Computed values

Compound, Space group, System, Functional, Magnetic-ion contribution to the states at the poorer edge of the DMFT gap (0 if there is no gap or a wide band sets it) [%]
C4Co3FeLu4, Pmmm, "double counting: fixed, bands: r2scan, kelvin: 600", r2SCAN+DMFT at 600 K with a fixed double counting, 0.00
Co9MnSi2Ta6, P-3m1, "double counting: fixed, bands: pbesol, kelvin: 600", PBEsol+DMFT at 600 K with a fixed double counting, 0.00
Co4Pd12S7, I-43m, "j: 0.6, double counting: fixed, bands: pbesol, kelvin: 600", PBEsol+DMFT at 600 K with J = 0.6 eV and a fixed double counting, 0.00